Relaxed structures from a DFT study of an O vacancy near the interface of HfO2 on GaAs(110)

They can include metastable forms and reference structures, such as a clean host or a free molecule. Learned potentials proposed many of the starting structures, and made any amorphous part.

A periodic cell (As48Ga48H4Hf39O77, charge +2), relaxed in HSE06:
216
Lattice="11.3358 0 0 0 12.0234 0 -0.0142 0.5917 27.5038" pbc="T T T"
Ga 8.205 2.26 0.117
As 1.237 0.098 0.307
As 6.895 4.36 0.288
Ga 2.816 2.042 0.432
As 1.302 4.032 0.425
Ga 8.681 10.367 0.474
Ga 8.493 6.157 0.629
Ga 2.651 10.15 0.578
As 1.287 8.07 0.719
As 7.324 8.31 0.661
Ga 2.617 6.013 0.794
Ga 5.828 0.178 2.188
As 9.8 2.166 2.196
Ga 11.332 0.217 2.404
As 4.278 2.107 2.416
Ga 5.64 4.16 2.411
As 4.298 10.232 2.378
Ga 11.29 4.078 2.461
As 4.305 6.195 2.502
Ga 5.684 8.228 2.511
As 9.934 6.129 2.568
As 9.94 10.24 2.553
Ga 11.23 8.191 2.695
As 7.055 0.159 4.346
Ga 8.491 2.144 4.297
As 1.411 0.198 4.429
Ga 2.894 2.147 4.441
As 1.443 4.139 4.42
As 7.056 4.133 4.425
Ga 2.846 10.227 4.397
Ga 8.447 6.14 4.508
Ga 2.832 6.172 4.475
As 1.449 8.195 4.547
As 7.082 8.182 4.513
Ga 8.47 10.21 4.5
As 9.906 2.163 6.335
Ga -0.002 0.17 6.449
Ga 5.657 0.159 6.359
Ga -0.002 4.157 6.405
Ga 5.651 4.152 6.442
As 4.226 10.193 6.432
As 4.242 2.152 6.481
As 4.25 6.165 6.479
As 9.912 6.162 6.475
Ga 5.641 8.189 6.487
Ga 11.321 8.178 6.507
As 9.919 10.185 6.487
Ga 8.48 2.165 8.327
As 1.427 4.165 8.414
Ga 2.805 10.188 8.439
As 7.084 12.169 8.355
Ga 2.815 2.142 8.475
As 7.061 4.16 8.457
Ga 2.829 6.176 8.47
Ga 8.475 6.166 8.46
As 1.412 8.166 8.496
As 7.068 8.183 8.495
Ga 8.506 10.173 8.485
As 1.375 12.183 8.506
As 9.908 2.184 10.339
Ga 5.636 12.156 10.314
Ga 0.004 4.17 10.382
Ga 5.613 4.161 10.446
As 4.223 2.134 10.49
As 4.242 6.184 10.488
As 9.897 6.159 10.474
Ga 0.005 8.142 10.491
Ga 5.65 8.199 10.493
As 9.937 10.14 10.515
As 4.186 10.182 10.463
Ga 11.299 12.19 10.537
Ga 8.352 2.232 12.193
As 7.209 12.117 12.199
As 1.534 4.137 12.38
Ga 8.397 6.175 12.408
As 6.961 4.202 12.504
Ga 2.917 6.174 12.547
As 1.441 8.136 12.502
Ga 8.533 10.076 12.514
Ga 2.725 10.226 12.458
Ga 2.916 2.069 12.584
As 6.983 8.169 12.564
As 1.32 12.225 12.634
Ga 11.051 4.264 13.88
Ga 5.654 12.069 13.961
As 9.869 2.181 14.157
Ga 11.269 8.242 14.395
As 4.071 10.245 14.428
As 9.828 6.202 14.489
As 4.301 2.026 14.596
Ga 5.602 4.132 14.599
Ga 5.492 8.246 14.568
As 4.057 6.169 14.73
As 9.788 10.145 14.687
Ga 11.155 12.157 14.653
H 8.88 2.442 15.264
O 6.461 11.637 15.618
H 6.393 8.35 15.844
O 6.984 4.129 15.974
O 0.513 8.076 16.288
O 0.098 0.707 16.498
Hf 4.376 11.917 16.641
Hf 8.337 5.601 16.743
Hf 1.752 6.457 16.823
O 8.67 7.876 17.187
O 9.079 3.798 17.265
Hf 10.246 9.063 17.337
Hf 7.244 11.607 17.401
O 3.088 1.18 17.483
O 5.868 1.195 17.466
O 2.919 4.895 17.512
O 6.538 6.263 17.468
O 2.759 10.745 17.517
Hf 10.399 2.302 17.639
Hf 6.941 2.851 17.637
O 8.534 1.304 17.668
O 0.33 5.612 17.838
O 3.176 7.459 17.76
O 5.384 10.521 17.807
O 8.993 10.643 17.811
O 5.099 3.789 17.892
Hf 4.686 5.877 18.078
Hf 1.307 12.179 18.073
O 1.086 2.464 18.165
Hf 3.198 3.014 18.364
Hf 3.749 9.334 18.555
O 8.773 5.938 18.706
O 0.071 10.402 18.669
Hf 7.448 7.567 18.935
O 10.664 7.902 19.022
O 10.831 0.931 19.119
O 5.294 7.76 19.209
Hf 10.633 5.852 19.545
O 7.283 11.788 19.493
O 10.457 3.492 19.622
Hf 9.351 11.688 19.618
O 7.178 3.22 19.656
O 2.173 9.103 19.893
O 7.693 9.274 19.872
O 1.951 0.703 19.976
O 4.333 2.162 20.034
O 2.239 3.806 19.986
O 4.919 5.239 19.999
O 4.229 10.381 20.246
Hf 0.742 2.417 20.434
Hf 0.173 9.11 20.378
Hf 6.312 10.489 20.68
O 7.261 6.802 20.804
Hf 8.806 3.421 20.928
O 8.98 1.262 20.956
Hf 5.543 3.439 20.981
O 0.693 6.378 20.963
O 10.152 10.575 21.076
O 9.45 5.311 21.164
Hf 3.507 0.593 21.253
Hf 5.28 6.816 21.285
O 3.309 7.073 21.446
Hf 2.283 5.175 21.556
O 5.444 12.123 21.617
O 10.067 8.042 21.693
Hf 3.126 9.166 21.788
O 5.307 8.83 21.882
O 0.18 1.299 22.076
O 0.926 3.692 22.088
O 7.256 4.342 22.097
O 4.121 4.277 22.23
O 1.149 8.897 22.236
O 7.553 10.861 22.341
O 2.91 1.874 22.582
Hf 8.213 6.265 22.564
O 3.067 11.071 22.577
O 5.944 2.33 22.706
O 9.337 3.001 22.839
Hf 9.219 9.576 22.752
Hf 9.685 0.906 22.87
Hf 0.199 7.242 23.076
O 5.892 6.511 23.18
O 7.756 8.265 23.316
O 1.778 5.895 23.363
Hf 6.27 12.284 23.419
O 10.003 6.033 23.603
Hf 0.964 2.418 23.747
O 10.045 11.149 23.792
Hf 5.822 8.651 23.926
O 7.928 1.15 24.034
Hf 4.237 3.05 23.967
Hf 7.624 3.197 24.016
O 3.545 8.829 23.95
O 10.264 8.589 24.185
O 5.55 10.608 24.297
O 4.606 0.965 24.487
O 7.829 5.33 24.468
O 10.73 1.448 24.603
Hf 3.427 11.394 24.573
O 1.729 12.444 24.673
O 2.438 3.227 24.827
O 4.021 5.049 24.78
O 0.196 4.228 24.881
O 5.939 3.541 25.004
Hf 5.834 5.679 25.207
O 0.887 7.273 25.161
Hf 2.041 5.257 25.284
O 0.956 9.872 25.337
Hf 9.832 5.09 25.385
Hf 11.313 11.669 25.406
O 5.713 7.619 25.562
Hf 2.546 8.542 25.681
O 8.825 3.383 25.785
Hf 10.731 8.575 26.099
O 3.416 10.318 26.313
O 3.109 6.769 26.418
O 9.735 6.786 26.568
O 10.005 10.428 26.594
H 3.873 2.612 26.789
H 6.399 8.857 26.978
As 7.024 0.698 27.492

A periodic cell (As48Ga48H4Hf39O77, charge +1, net moment 1 μB), relaxed in HSE06:
216
Lattice="11.3358 0 0 0 12.0234 0 -0.0142 0.5917 27.5038" pbc="T T T"
As 7.046 0.112 -0.001
Ga 8.207 2.269 0.111
As 1.245 0.105 0.305
As 6.898 4.371 0.284
Ga 2.828 2.048 0.436
As 1.319 4.038 0.433
Ga 8.691 10.372 0.479
Ga 8.506 6.16 0.633
Ga 2.658 10.155 0.575
As 1.29 8.077 0.717
As 7.334 8.313 0.659
Ga 2.627 6.024 0.794
Ga 5.844 0.186 2.203
As 9.811 2.176 2.201
Ga 0.011 0.227 2.406
As 4.293 2.115 2.42
Ga 5.656 4.169 2.416
As 4.309 10.24 2.377
Ga 11.309 4.083 2.471
As 4.317 6.204 2.504
Ga 5.698 8.236 2.515
As 9.951 6.135 2.571
As 9.953 10.248 2.557
Ga 11.247 8.199 2.703
Ga 8.514 2.156 4.314
As 1.428 0.209 4.433
As 7.075 0.17 4.36
As 1.459 4.149 4.434
As 7.074 4.144 4.43
Ga 2.866 10.238 4.406
Ga 2.914 2.157 4.451
Ga 2.852 6.181 4.487
Ga 8.47 6.15 4.517
As 7.101 8.192 4.515
Ga 8.491 10.22 4.512
As 1.467 8.206 4.555
Ga 5.683 0.173 6.382
As 9.928 2.177 6.355
Ga 0.027 4.169 6.434
As 4.25 10.206 6.439
Ga 0.021 0.184 6.461
As 4.264 2.165 6.489
Ga 5.676 4.164 6.454
As 4.272 6.177 6.489
As 9.937 6.175 6.483
Ga 0.012 8.191 6.527
Ga 5.665 8.2 6.497
As 9.943 10.198 6.496
Ga 8.513 2.181 8.365
As 7.113 12.185 8.377
Ga 2.839 2.161 8.49
As 1.445 4.18 8.45
As 7.089 4.175 8.464
Ga 2.855 6.185 8.492
Ga 8.507 6.179 8.476
As 1.442 8.181 8.515
As 7.096 8.197 8.498
Ga 2.837 10.207 8.456
Ga 8.536 10.186 8.505
As 1.402 12.198 8.511
As 9.95 2.204 10.372
Ga 5.68 12.187 10.353
As 4.246 2.153 10.501
Ga 0.042 4.19 10.452
Ga 5.64 4.173 10.457
As 4.272 6.201 10.504
As 9.925 6.17 10.483
Ga 0.035 8.15 10.519
Ga 5.674 8.219 10.496
As 4.221 10.206 10.477
As 9.97 10.156 10.527
Ga 0 12.205 10.554
As 7.272 12.173 12.233
Ga 8.46 2.283 12.284
As 1.522 4.162 12.449
Ga 8.429 6.183 12.418
As 7 4.21 12.499
As 1.459 8.128 12.536
As 7.02 8.187 12.545
Ga 8.553 10.101 12.525
Ga 2.738 10.221 12.468
Ga 2.922 2.121 12.593
Ga 2.948 6.153 12.573
As 1.364 12.235 12.634
Ga 5.669 12.084 13.954
As 10.032 2.344 14.218
Ga 0.107 4.43 14.401
Ga 11.227 8.235 14.403
As 4.108 10.244 14.419
As 9.788 6.222 14.474
As 4.322 2.038 14.592
Ga 5.625 4.146 14.574
Ga 5.547 8.249 14.553
Ga 11.147 12.224 14.617
As 4.133 6.177 14.739
As 9.81 10.191 14.686
H 9.012 2.363 15.339
O 6.458 11.644 15.621
H 6.457 8.394 15.819
O 6.988 4.134 15.968
O 0.474 8.048 16.302
O 0.093 0.707 16.502
Hf 4.37 11.916 16.635
Hf 8.322 5.608 16.729
Hf 1.668 6.365 16.776
O 8.645 7.904 17.201
O 9.052 3.812 17.293
Hf 10.231 9.066 17.328
O 6.516 6.277 17.448
Hf 7.234 11.61 17.399
O 3.079 1.179 17.478
O 5.86 1.195 17.47
O 2.887 4.879 17.528
O 2.739 10.744 17.498
Hf 10.395 2.318 17.593
Hf 6.931 2.86 17.625
O 8.527 1.31 17.666
O 3.151 7.444 17.685
O 5.369 10.517 17.808
O 8.983 10.653 17.815
O 5.086 3.789 17.875
O 0.296 5.6 17.89
Hf 4.646 5.893 18.031
Hf 1.295 12.186 18.062
O 1.077 2.473 18.17
Hf 3.187 3.014 18.358
Hf 3.707 9.304 18.517
O 8.746 5.957 18.707
O 0.055 10.421 18.675
Hf 7.415 7.568 18.916
O 10.644 7.918 19.028
O 10.816 0.959 19.105
O 5.251 7.753 19.197
O 7.275 11.798 19.494
O 10.441 3.514 19.639
Hf 10.593 5.876 19.566
Hf 9.344 11.71 19.6
O 7.159 3.227 19.653
O 2.149 9.085 19.873
O 7.652 9.272 19.858
O 1.931 0.704 19.975
O 4.32 2.161 20.034
O 2.23 3.8 19.995
O 4.888 5.241 19.978
O 4.198 10.368 20.224
Hf 0.72 2.429 20.418
Hf 0.152 9.131 20.37
Hf 6.28 10.492 20.649
O 7.233 6.809 20.799
Hf 8.787 3.423 20.918
O 8.963 1.276 20.956
Hf 5.524 3.451 20.963
O 0.666 6.381 20.987
O 10.125 10.594 21.072
Hf 3.484 0.601 21.245
O 9.416 5.32 21.175
Hf 5.252 6.812 21.264
O 3.284 7.077 21.446
Hf 2.264 5.176 21.551
O 5.418 12.122 21.602
O 10.048 8.057 21.686
Hf 3.112 9.171 21.763
O 5.284 8.83 21.869
O 0.167 1.303 22.07
O 0.909 3.697 22.091
O 7.231 4.344 22.095
O 4.106 4.286 22.227
O 1.133 8.911 22.227
O 7.524 10.856 22.33
O 2.894 1.879 22.584
Hf 8.182 6.272 22.558
O 3.05 11.073 22.566
O 5.926 2.331 22.697
Hf 9.198 9.587 22.743
O 9.321 3.009 22.837
Hf 9.674 0.916 22.862
Hf 0.186 7.25 23.063
O 5.872 6.516 23.169
O 7.74 8.271 23.313
O 1.764 5.9 23.363
Hf 6.255 12.284 23.397
O 9.983 6.05 23.599
Hf 0.956 2.42 23.737
O 10.027 11.158 23.789
Hf 5.805 8.657 23.907
O 3.53 8.84 23.942
O 7.91 1.153 24.023
Hf 4.224 3.054 23.958
Hf 7.602 3.198 24.003
O 10.249 8.601 24.181
O 5.535 10.614 24.288
O 4.594 0.966 24.477
O 7.81 5.335 24.462
O 10.721 1.456 24.598
Hf 3.418 11.393 24.56
O 1.718 12.446 24.665
O 2.424 3.232 24.826
O 4.006 5.054 24.775
O 0.181 4.239 24.887
O 5.922 3.547 24.999
Hf 5.818 5.689 25.193
O 0.878 7.285 25.156
Hf 2.027 5.263 25.28
O 0.949 9.879 25.332
Hf 9.812 5.098 25.371
Hf 11.303 11.677 25.398
O 5.7 7.629 25.551
Hf 2.54 8.548 25.673
O 8.81 3.387 25.776
Hf 10.727 8.581 26.088
O 3.411 10.323 26.306
O 3.103 6.776 26.413
O 9.735 6.788 26.564
O 10.004 10.436 26.594
H 3.879 2.617 26.787
H 6.415 8.852 26.972

A periodic cell (As48Ga48H4Hf39O77), relaxed in HSE06:
216
Lattice="11.3358 0 0 0 12.0234 0 -0.0142 0.5917 27.5038" pbc="T T T"
As 7.051 0.11 0.006
Ga 8.209 2.271 0.107
As 1.247 0.104 0.303
As 6.898 4.372 0.282
Ga 2.834 2.046 0.439
As 1.326 4.037 0.439
Ga 8.695 10.369 0.481
Ga 8.511 6.156 0.635
Ga 2.66 10.153 0.573
As 1.289 8.077 0.716
As 7.338 8.309 0.658
Ga 2.63 6.025 0.794
Ga 5.852 0.185 2.212
As 9.815 2.177 2.205
Ga 0.018 0.228 2.408
As 4.3 2.115 2.424
Ga 5.664 4.17 2.418
As 4.312 10.239 2.377
Ga 11.317 4.081 2.478
As 4.32 6.204 2.506
Ga 5.704 8.235 2.517
As 9.957 6.134 2.573
As 9.959 10.247 2.56
Ga 11.255 8.198 2.708
Ga 8.524 2.157 4.326
As 1.434 0.209 4.434
As 7.083 0.17 4.368
As 1.465 4.148 4.441
As 7.082 4.145 4.432
Ga 2.874 10.239 4.413
Ga 2.923 2.158 4.459
Ga 2.86 6.18 4.496
Ga 8.48 6.15 4.523
As 7.107 8.192 4.515
Ga 8.5 10.219 4.519
As 1.474 8.206 4.561
Ga 5.695 0.174 6.396
As 9.934 2.179 6.369
As 4.259 10.207 6.444
Ga 0.028 0.186 6.468
As 4.272 2.166 6.495
Ga 0.039 4.17 6.451
Ga 5.687 4.165 6.464
As 4.28 6.177 6.498
As 9.946 6.176 6.488
Ga 0.024 8.191 6.542
Ga 5.676 8.2 6.502
As 9.95 10.197 6.502
Ga 8.528 2.183 8.396
As 7.125 12.186 8.39
Ga 2.847 2.165 8.501
As 1.45 4.182 8.466
As 7.1 4.176 8.469
Ga 2.866 6.181 8.511
Ga 8.522 6.18 8.49
As 1.453 8.182 8.527
As 7.105 8.195 8.499
Ga 2.847 10.211 8.468
Ga 8.548 10.185 8.519
As 1.411 12.2 8.51
As 9.971 2.209 10.396
Ga 5.698 12.198 10.377
As 4.251 2.155 10.508
Ga 0.069 4.197 10.493
Ga 5.649 4.169 10.466
As 4.279 6.199 10.522
As 9.93 6.167 10.493
Ga 0.045 8.141 10.54
Ga 5.673 8.223 10.497
As 4.231 10.214 10.485
As 9.986 10.156 10.534
Ga 0.014 12.207 10.562
As 7.308 12.2 12.248
Ga 8.531 2.307 12.356
Ga 8.436 6.192 12.443
As 1.478 4.162 12.511
As 7.022 4.204 12.487
As 7.031 8.196 12.522
Ga 8.558 10.108 12.532
Ga 2.738 10.205 12.478
Ga 2.908 2.152 12.596
Ga 2.946 6.118 12.6
As 1.46 8.111 12.562
As 1.386 12.23 12.628
Ga 5.674 12.086 13.942
As 10.13 2.436 14.277
Ga 11.177 8.189 14.406
As 4.13 10.236 14.413
As 9.78 6.169 14.454
Ga 5.583 8.242 14.539
As 4.333 2.039 14.582
Ga 5.646 4.147 14.551
Ga 11.138 12.256 14.586
Ga 0.376 4.561 14.703
As 9.824 10.203 14.682
As 4.189 6.171 14.75
H 9.08 2.277 15.376
O 6.456 11.651 15.616
H 6.505 8.421 15.793
O 6.996 4.131 15.96
O 0.441 8.016 16.315
O 0.096 0.698 16.501
Hf 4.371 11.92 16.625
Hf 8.321 5.605 16.711
Hf 1.604 6.295 16.78
O 8.64 7.913 17.206
O 9.037 3.812 17.313
Hf 10.228 9.062 17.317
O 6.515 6.287 17.434
Hf 7.232 11.61 17.39
O 3.08 1.182 17.477
O 5.861 1.194 17.471
Hf 10.399 2.323 17.548
O 2.732 10.747 17.485
Hf 6.931 2.864 17.618
O 2.875 4.885 17.576
O 3.176 7.454 17.64
O 8.529 1.307 17.665
O 5.365 10.515 17.802
O 8.978 10.653 17.815
O 5.084 3.787 17.864
O 0.276 5.577 17.954
Hf 4.631 5.914 17.998
Hf 1.294 12.194 18.054
O 1.077 2.477 18.174
Hf 3.191 3.018 18.36
Hf 3.691 9.291 18.486
O 8.735 5.963 18.708
O 0.047 10.436 18.68
Hf 7.41 7.564 18.904
O 10.636 7.93 19.036
O 10.81 0.978 19.092
O 5.245 7.748 19.201
O 7.274 11.798 19.491
Hf 10.565 5.895 19.596
Hf 9.347 11.722 19.58
O 7.151 3.227 19.654
O 10.435 3.529 19.663
O 2.14 9.076 19.86
O 7.639 9.266 19.858
O 1.922 0.701 19.977
O 4.318 2.157 20.038
O 2.232 3.789 20.008
O 4.877 5.238 19.971
O 4.187 10.361 20.212
Hf 0.708 2.434 20.405
Hf 0.145 9.149 20.363
Hf 6.268 10.492 20.628
O 7.227 6.81 20.8
Hf 8.779 3.418 20.912
O 8.955 1.278 20.953
Hf 5.516 3.459 20.955
O 0.654 6.378 21.015
O 10.111 10.608 21.07
Hf 3.475 0.601 21.239
O 9.395 5.319 21.194
Hf 5.244 6.812 21.242
O 3.276 7.075 21.447
Hf 2.26 5.171 21.551
O 5.409 12.117 21.595
O 10.043 8.063 21.68
Hf 3.107 9.17 21.742
O 5.274 8.831 21.865
O 0.162 1.302 22.065
O 0.906 3.696 22.097
O 7.217 4.338 22.099
O 4.098 4.279 22.233
O 1.127 8.918 22.221
O 7.512 10.852 22.325
O 2.888 1.872 22.59
Hf 8.163 6.271 22.559
O 3.045 11.069 22.559
O 5.919 2.326 22.697
Hf 9.188 9.59 22.734
O 9.313 3.006 22.837
Hf 9.67 0.916 22.852
Hf 0.183 7.251 23.053
O 5.863 6.515 23.162
O 7.733 8.273 23.314
O 1.763 5.901 23.368
Hf 6.251 12.278 23.385
O 9.973 6.06 23.602
Hf 0.956 2.414 23.728
O 10.021 11.158 23.786
Hf 5.796 8.655 23.896
O 3.522 8.846 23.941
O 7.904 1.147 24.019
Hf 4.218 3.046 23.956
Hf 7.591 3.191 23.994
O 10.241 8.606 24.177
O 5.531 10.61 24.287
O 4.59 0.957 24.476
O 7.8 5.329 24.462
O 10.719 1.454 24.594
Hf 3.416 11.383 24.551
O 1.714 12.437 24.662
O 2.418 3.227 24.828
O 3.999 5.049 24.776
O 0.175 4.241 24.89
O 5.915 3.545 25
Hf 5.81 5.688 25.183
O 0.873 7.286 25.155
Hf 2.021 5.259 25.278
O 0.944 9.877 25.331
Hf 9.804 5.096 25.364
Hf 11.298 11.676 25.39
O 5.692 7.628 25.544
Hf 2.536 8.545 25.667
O 8.804 3.383 25.774
Hf 10.723 8.579 26.079
O 3.407 10.319 26.305
O 3.098 6.775 26.412
O 9.733 6.784 26.562
O 10.002 10.435 26.592
H 3.883 2.615 26.788
H 6.422 8.844 26.968

A periodic cell (As48Ga48H4Hf39O77, charge -1, net moment 1 μB), relaxed in HSE06:
216
Lattice="11.3358 0 0 0 12.0234 0 -0.0142 0.5917 27.5038" pbc="T T T"
As 7.051 0.125 0.006
Ga 8.211 2.29 0.088
As 1.241 0.12 0.306
As 6.899 4.388 0.284
Ga 2.825 2.061 0.444
As 1.321 4.053 0.444
Ga 8.697 10.383 0.472
Ga 8.519 6.168 0.637
Ga 2.656 10.169 0.57
As 1.28 8.097 0.716
As 7.339 8.318 0.665
Ga 2.621 6.047 0.79
Ga 5.848 0.189 2.212
As 9.809 2.18 2.209
Ga 0.012 0.23 2.411
As 4.293 2.118 2.43
Ga 5.661 4.172 2.418
As 4.308 10.241 2.379
Ga 11.319 4.08 2.488
As 4.311 6.204 2.509
Ga 5.699 8.235 2.522
As 9.957 6.133 2.582
As 9.951 10.247 2.56
Ga 11.253 8.2 2.709
Ga 8.52 2.149 4.333
As 1.426 0.198 4.44
As 7.075 0.162 4.368
As 7.072 4.135 4.437
Ga 2.87 10.228 4.419
Ga 2.916 2.148 4.468
As 1.455 4.137 4.464
Ga 8.475 6.138 4.531
Ga 2.853 6.168 4.506
As 7.098 8.18 4.524
Ga 8.492 10.209 4.521
As 1.466 8.195 4.568
Ga 5.688 0.155 6.398
As 9.921 2.157 6.386
Ga 0.018 0.163 6.476
As 4.262 2.145 6.505
Ga 0.028 4.147 6.484
Ga 5.68 4.144 6.471
As 4.267 6.153 6.511
As 9.931 6.152 6.503
Ga 0.009 8.167 6.547
Ga 5.667 8.175 6.517
As 4.251 10.185 6.453
As 9.935 10.174 6.507
Ga 8.518 2.154 8.423
As 7.109 12.155 8.392
Ga 2.833 2.135 8.515
As 1.428 4.146 8.511
As 7.086 4.146 8.479
Ga 2.85 6.143 8.53
Ga 8.513 6.148 8.516
As 1.433 8.142 8.529
As 7.086 8.16 8.52
Ga 2.827 10.167 8.474
Ga 8.532 10.152 8.531
As 1.4 12.166 8.514
As 9.961 2.175 10.425
Ga 5.647 12.131 10.359
As 4.231 2.111 10.518
Ga 5.626 4.133 10.474
As 9.925 6.125 10.518
Ga 5.649 8.159 10.526
As 9.977 10.115 10.536
As 4.192 10.15 10.497
Ga 0.069 4.157 10.575
As 4.237 6.143 10.552
Ga 0.039 8.099 10.556
Ga 0 12.171 10.567
As 7.257 12.121 12.195
Ga 8.474 2.223 12.35
As 7.015 4.158 12.475
Ga 8.459 6.125 12.494
As 7.037 8.13 12.533
Ga 8.539 10.054 12.531
Ga 2.702 10.162 12.506
Ga 2.888 2.128 12.614
As 1.411 4.09 12.649
As 1.45 8.054 12.575
As 1.361 12.202 12.628
Ga 2.903 6.044 12.659
Ga 5.656 12.041 13.923
Ga 11.164 8.07 14.415
As 4.112 10.203 14.424
As 9.529 1.988 14.545
As 9.844 6.017 14.489
Ga 5.588 8.222 14.543
Ga 11.081 12.151 14.535
As 4.352 2.013 14.572
Ga 5.671 4.129 14.559
As 9.826 10.077 14.647
As 4.217 6.148 14.767
H 8.346 1.109 14.941
Ga 0.437 4.392 14.987
O 6.424 11.608 15.609
H 6.507 8.428 15.793
O 7.022 4.137 15.966
O 0.462 8.061 16.322
O 0.202 0.635 16.403
Hf 4.394 11.931 16.624
Hf 8.353 5.598 16.726
Hf 1.638 6.375 16.807
Hf 10.468 2.347 17.245
O 8.667 7.914 17.201
Hf 10.235 9.08 17.312
O 9.052 3.813 17.363
O 6.546 6.305 17.434
Hf 7.267 11.642 17.361
O 3.131 1.208 17.485
O 5.888 1.207 17.451
O 2.753 10.774 17.484
O 8.546 1.306 17.599
Hf 6.983 2.866 17.615
O 2.902 4.933 17.588
O 3.227 7.505 17.629
O 5.387 10.538 17.83
O 9.002 10.67 17.787
O 5.113 3.808 17.859
O 0.31 5.676 17.992
Hf 4.661 5.936 17.99
Hf 1.324 12.249 18.025
O 1.116 2.532 18.104
Hf 3.211 3.058 18.342
Hf 3.715 9.332 18.487
O 8.758 5.985 18.729
O 0.046 10.532 18.699
Hf 7.432 7.58 18.902
O 10.832 1.098 18.975
O 10.654 8.003 19.051
O 5.266 7.766 19.206
O 7.327 11.832 19.466
Hf 9.418 11.814 19.504
Hf 10.587 5.939 19.628
O 7.173 3.256 19.654
O 10.509 3.703 19.779
O 7.639 9.284 19.848
O 2.147 9.123 19.858
O 1.934 0.747 19.965
O 4.334 2.191 20.041
O 2.252 3.826 19.995
O 4.893 5.264 19.975
O 4.2 10.4 20.216
Hf 0.705 2.497 20.346
Hf 0.151 9.237 20.364
Hf 6.295 10.543 20.59
O 7.234 6.849 20.809
O 9.011 1.354 20.904
Hf 5.537 3.491 20.944
Hf 8.811 3.492 20.899
O 0.667 6.408 21.054
O 10.106 10.701 21.058
Hf 3.484 0.636 21.223
O 9.38 5.41 21.231
Hf 5.255 6.853 21.229
O 3.286 7.114 21.443
Hf 2.283 5.196 21.553
O 5.425 12.16 21.576
O 10.072 8.139 21.668
Hf 3.12 9.208 21.733
O 5.282 8.868 21.864
O 0.191 1.344 22.028
O 0.959 3.724 22.105
O 7.224 4.373 22.104
O 4.115 4.303 22.238
O 1.142 8.97 22.225
O 7.517 10.892 22.306
O 2.92 1.89 22.607
Hf 8.155 6.315 22.577
O 3.067 11.105 22.557
O 5.938 2.356 22.699
Hf 9.193 9.644 22.714
Hf 9.7 0.957 22.802
O 9.331 3.045 22.823
Hf 0.196 7.294 23.04
O 5.873 6.551 23.163
O 7.742 8.323 23.314
O 1.79 5.949 23.374
Hf 6.268 12.309 23.365
O 9.979 6.121 23.619
Hf 0.995 2.428 23.7
O 10.036 11.201 23.766
Hf 5.805 8.689 23.889
O 3.531 8.889 23.946
O 7.928 1.175 23.987
Hf 4.237 3.071 23.955
Hf 7.603 3.215 23.972
O 10.241 8.656 24.168
O 5.551 10.643 24.285
O 4.615 0.985 24.483
O 7.811 5.354 24.469
Hf 3.441 11.41 24.546
O 10.744 1.486 24.56
O 1.73 12.452 24.662
O 2.433 3.253 24.829
O 4.012 5.075 24.783
O 0.19 4.281 24.886
O 5.935 3.573 24.998
Hf 5.822 5.717 25.175
O 0.871 7.324 25.154
Hf 2.029 5.284 25.268
O 0.944 9.907 25.339
Hf 9.817 5.125 25.36
Hf 11.301 11.709 25.369
O 5.703 7.657 25.542
Hf 2.535 8.576 25.66
O 8.818 3.406 25.773
Hf 10.719 8.609 26.063
O 3.409 10.346 26.307
O 3.094 6.805 26.414
O 9.735 6.81 26.566
O 9.996 10.469 26.581
H 3.88 2.627 26.801
H 6.424 8.832 26.974
